Computed values

Compound	Symmetry	System	Method	Result
InSb	Pmna, No. 53	-	LDA	density of states N(E) averaged over approximately EF ± 0.4 eV 0.517 states/eV per atom
Fe2Pt5Zn	I4/mmm, No. 139	↑↓↑↓ spin stacking of (110) planes	r²SCAN	density of states N(E) averaged over approximately EF ± 0.4 eV 0.694 states/eV per atom; largest on-site spin moment 3.369 Bohr magnetons; energy relative to the ferromagnetically initialized state 115.5 meV per Fe atom